## InY<sub>3</sub>N<sub>4</sub> [Pm-3m, No. 221]
PBE+rVV10L results
energy of formation: -1.30 eV per atom

## CuGaS2 [Pmn21]
AM05 results
remark: doubtful: it includes the strain energy of another functional's geometry
energy of formation: -0.47 eV per atom

## β-tin selenide [Cmcm, No. 63]
PBE results
remark: doubtful: it includes the strain energy of another functional's geometry
energy of formation: -0.42 eV per atom
experiment: formation enthalpy -94.5 kJ/mol (β, 298 K)

## LiAgO [P6<sub>3</sub>/mmc, No. 194]
SCAN results
energy of formation: -0.90 eV per atom

## AlGaNAs [R3m, No. 160]
PBE results
energy of formation: -0.23 eV per atom

## V<sub>2</sub>ZrSrO<sub>8</sub> [C2/m, No. 12]
PBE+U results
energy of formation: -3.02 eV per atom

## LiInSe [P4/mmm, No. 123]
PBEsol results
energy of formation: -0.48 eV per atom

## TaTiPb<sub>2</sub>O<sub>6</sub> [P4/mmm, No. 123]
r2SCAN results
remark: doubtful: it includes the strain energy of another functional's geometry
energy of formation: -2.48 eV per atom